Compound	Symmetry	Case	Method	1D u_rms(Y) at 298 K (r2SCAN) [Å]
YB4	P4/mbm, No. 127	element: Y	r2SCAN, harmonic	0.062